TiTa₂ (P6₃/mmc) / EAM (force field) (remark: doubtful: the cell and its end members may not have kept one structure) / mixing enthalpy (reference states: Ti and Ta, both in space group P6/mmm) 112.2 meV/atom